First-principles data

When N2TaV (Imm2) is calculated with DFT (PBE), the lattice constant a is 2.876 Å, the lattice constant b is 11.13 Å, the lattice constant c is 4.941 Å, the density is 10.91 g/cm³, the mean distance to the nearest neighbour is 2.127 Å and the shortest distance from V to its first shell of neighbours is 2.129 Å. When SiSn (P63mc) is calculated with SevenNet-0 (machine-learned potential), the energy relative to the Pmma structure is -228.3 meV/atom. We ran HSE06@PBE on NbO5Ta (Pm) (-1% axial strain in the [100] direction) and found that its computed band gap is 3.67 eV. When InN8Sc5Y2 (C222) is calculated with DFT (PBEsol), the computed smallest direct gap is 0.403 eV. When CdSSeZn (Pmm2) (+2.25% (100) biaxial strain, out-of-plane dimension fixed) is calculated with DFT (PBEsol) (remark: without LO-TO splitting), the top optical phonon is 253 cm-1. We ran SevenNet-0 (machine-learned potential) on CdGeN2 (P21/c) and found that its energy of formation is 0.07 eV/atom. When Mo2P4TaW (Pmm2) (ε_biax = +1.6% in the (001) plane) is calculated with DFT (PBE), the density of states within about 0.2 eV of the Fermi level is 0.394 states/eV per atom, the energy relative to the unstrained cell is 10.12 meV/atom and the mean in-plane stress, positive in tension is 6.759 GPa. When InN2Sc (R-3m) is calculated with GW (G0W0 from PBE), the computed band gap is 2.65 eV.